DFT results

triniobium aluminide (Nb3Al) (Pm-3n, No. 223), Nb_i, with one Al atom displaced off-site by LAK + defect scattering theory (remark: not checked against measurements; the lattice has imaginary phonons in one or more functionals; may not be converged with the cell's size; less reliable, as a host atom has left its site; may depend on the cell's size) → residual resistivity in the dilute limit 71.2 μΩ cm per at.%
vanadium trialuminide (Al3V) (I4/mmm, No. 139), O_i, tetragonal D0_22-ordered, space group I4/mmm (No. 139) by r2SCAN + defect scattering theory (remark: not checked against measurements; only the initial slope, as a whole at.% may add far less) → residual resistivity in the dilute limit (averaged over directions) 35.2 μΩ cm per at.%, residual resistivity in the dilute limit (along a) 18.4 μΩ cm per at.%, residual resistivity in the dilute limit (along c) 68.9 μΩ cm per at.%
iridium (Ir) (Fm-3m, No. 225), Ta_Ir by LAK + defect scattering theory (remark: spin-orbit coupling would change it) → residual resistivity in the dilute limit 2.84 μΩ cm per at.%
dihafnium silicide (Hf2Si) (I4/mcm, No. 140), Si_i by r2SCAN + defect scattering theory (remark: not checked against measurements; another form has nearly the same energy) → residual resistivity in the dilute limit (averaged over directions) 36.2 μΩ cm per at.%, residual resistivity in the dilute limit (along a) 43.8 μΩ cm per at.%, residual resistivity in the dilute limit (along c) 21.0 μΩ cm per at.%
tantalum (Ta) (Im-3m, No. 229), H_i by r2SCAN + defect scattering theory → residual resistivity in the dilute limit 0.685 μΩ cm per at.%
Mo3Al (Pm-3n), Si on Mo's site by RPBE + defect scattering theory (remark: not checked against measurements) → residual resistivity in the dilute limit 30.1 μΩ cm per at.%
HfAl (Cmcm), interstitial Al by PBEsol + defect scattering theory (remark: not checked against measurements; another form has nearly the same energy) → residual resistivity in the dilute limit (averaged over directions) 25.4 μΩ cm per at.%
purple plague (AuAl2) (Fm-3m, No. 225), V_Al by PBEsol + defect scattering theory (remark: not checked against measurements; spin-orbit coupling would change it) → residual resistivity in the dilute limit 9.60 μΩ cm per at.%